Calculations on LiMg2Ag3 (P-3m1) with PW91 yield a computed VBM–CBM gap of 0.0 eV.

Calculations on trigonal CaSn2Sb2 (P-3m1) with PBE yield a volume of 33 Å3/atom.